First-principles data

| crystal | space group | case | theory | result |
|---|---|---|---|---|
| HfCoSi (110) | F-43m, No. 216 | 8.1 Å thick layer | DFT (PBEsol) | density of states within about 0.2 eV of the Fermi level 0.750 states/eV per atom; largest spin moment on one atom 0.000 μB |
| diamond-cubic germanium (110) | - | H-terminated 10.1 Å slab | DFT (PBE) | electron affinity 3.74 eV |